a crystal of WS2 grown at anion share 0.8 and a temperature of 650 °C, with niobium doping of 10^20.56 per cm³ was studied in VASP (PBEsol with hybrid band edges) (remark: an upper limit), where its compensating charge density (log10 of the value in cm⁻³) equals 12.